| Formula | Space group | System | Functional | Remark | Result |
|---|---|---|---|---|---|
| Sc2BiO | P4/nmm | (001) surface, 8.3 Å film | mBEEF | - | computed band-gap energy 0.00 eV |
| MoSi2C3 | P63mc, hexagonal | neutral vacant C site (VC) (next to 4 Si), pure-element reservoirs, 48-atom supercell | DFT (r2SCAN) | - | defect formation enthalpy ΔHf 2.45 eV |
| Cu2CaP2 | P4/nmm, tetragonal | - | DFT (r2SCAN) | - | unit-cell edge length a 4.016 Å; c-axis length 9.757 Å |
| ZnSiPAs | I212121, orthorhombic | Bi on the P site (BiP), site fraction 1/8 | DFT (LDA) | doubtful: it includes the strain energy of another functional's geometry | ΔE_sub 1.65 eV |